| Compound | Space group | Case | Functional | Remark | Result |
|---|---|---|---|---|---|
| AlCuSTe | Cc | - | PET-OMat-S (machine-learned potential) | - | E<sub>form</sub> -0.54 eV per atom |
| Cu<sub>2</sub>O<sub>4</sub>Sr | I4<sub>1</sub>/a | Ni substituting for Cu, 1 of 8 replaced | r²SCAN | - | energy of substitution -0.71 eV |
| Al3PSb2 | P3m1 | neutral Sb vacancy (site 2 of 4), 36-atom cell | r²SCAN+rVV10 | - | calculated widest gap in the density of states around E<sub>F</sub> 0.232 eV; calculated E<sub>LUMO</sub> − E<sub>HOMO</sub> 0.000 eV |
| As<sub>2</sub>BaO<sub>8</sub>Ti | P-3 | neutral As vacancy, periodic cell with 36 atoms | GGA-PBEsol | - | total magnetization of the cell 1 μ_B; largest atomic spin magnetic moment 0.301 μ_B |
| Ba<sub>2</sub>CuO<sub>4</sub>Zn | P4/mmm | Al substituting for Cu, 1 of 4 replaced | r²SCAN | doubtful | energy of substitution -4.37 eV |
| lanthanum yttrium oxide | C2/m | - | HISS | - | bulk modulus 138 GPa |
| Ca<sub>2</sub>MgRh<sub>3</sub> | P6<sub>3</sub>/mmc | (10-10) face, film thickness 4.7 Å | MACE-MPA-0 (machine-learned potential) | - | surface energy σ 1.02 J m-2 |
| Co<sub>3</sub>IrRu<sub>3</sub> | P3m1 | Ni substituting for Co (site 1 of 6), doped with 16.7% nickel | GGA-PBEsol | - | lattice parameter a 2.641 angstrom; unit-cell parameter c 28.68 angstrom; average distance from the dopant site to its 12 nearest neighbors 2.596 angstrom; ΔV<sub>atom</sub>/V<sub>atom</sub> 0.199 % |
| Ag<sub>2</sub>GaZn<sub>8</sub> | C2/m | (0 0 1) face, film thickness 12.7 Å | r²SCAN | - | density of states within about 0.2 eV of the Fermi energy 0.259 states/eV per atom |
| Sn2Si5C6Ge | R3m | - | PET-MAD-S 1.6 (machine-learned potential) | - | isotropic shear modulus μ (Hill approximation) 106.5 GPa; isotropic Young's modulus in the Voigt–Reuss–Hill (VRH) scheme 263.0 GPa; C11 312.3 GPa; C12 88.62 GPa; C13 77.17 GPa; C33 382.6 GPa |
| Li2MnTeO6 | C2 | - | DD-PBE0 | - | calculated widest gap in the density of states around E<sub>F</sub> 4.123 eV; calculated E<sub>LUMO</sub> − E<sub>HOMO</sub> 4.123 eV; largest atomic spin magnetic moment 2.717 μ_B |
| C<sub>7</sub>Nb<sub>2</sub>W<sub>5</sub> | P-6m2 | - | EV93 | - | density of states within about 0.4 eV of the Fermi energy 0.353 states/eV per atom |
| CoCuPt<sub>2</sub> | R3m | (11-20) face, film thickness 4.0 Å | GGA-PBEsol | - | surface energy σ 2.32 J m-2 |
| PSiTe2Y4 | P2/m, no. 10 | neutral C interstitial defect, 32-site supercell, all Δμ = 0 relative to the elemental phases | HSE | doubtful: it includes the strain energy of another functional's geometry | energy of formation 1.99 eV |
| Cd<sub>2</sub>MgSSeTe | C2/c | - | PET-OMat-S (machine-learned potential) | - | E<sub>form</sub> -0.62 eV per atom |
| GaAlPSb | Cm | - | r²SCAN | - | electron effective mass 0.23 m_e |
| strontium pyroniobate | C2/m | neutral Sr vacancy, 33-atom supercell, referenced to the pure elements | HSE | - | energy of formation 10.68 eV |
| Co<sub>5</sub>Mn<sub>6</sub>Ni | Immm | (0 0 1) face, film thickness 6.0 Å | HSE | - | electron work function 3.95 eV |
| Ag<sub>2</sub>InSn<sub>3</sub>Zr<sub>2</sub> | Fmmm | - | MS-PBEl | doubtful: it includes the strain energy of another functional's geometry | mixing energy relative to ZrAgIn<sub>2</sub> and ZrAgSn<sub>2</sub> in the P4/mmm structure -5.152 meV/atom |
| SnTe<sub>4</sub>Zr | P2/m | ultrathin sheet, 2 ML | r²SCAN+D3(BJ)-ATM | - | cleavage energy 0.26 J m-2 |
| Sn7GeO8 | P4mm | Al substituting for Sn (site 3 of 5), 1 in 14 | PET-OMAD-S (machine-learned potential) | doubtful: it includes the strain energy of another functional's geometry | energy of substitution -1.32 eV |
| BiPd<sub>4</sub>Pt | C2/m | (0 1 0) face, film thickness 8.5 Å | rev-vdW-DF2 | - | density of states within about 0.2 eV of the Fermi energy 1.016 states/eV per atom |
| full-Heusler Cu<sub>2</sub>InMn | - | (1 1 0) face, film thickness 6.5 Å | HSE | - | calculated band gap 0.00 eV |
| BC<sub>3</sub>Hf<sub>2</sub> | Imm2 | - | r²SCAN | - | density ρ 11.80 g/cm3; average distance from each atom to its closest neighbor 1.883 angstrom; lattice parameter a 2.796 angstrom; lattice parameter b 6.728 angstrom; unit-cell parameter c 6.040 angstrom; mean nearest-neighbour (NN) distance of boron for a coordination number of 3 1.596 angstrom |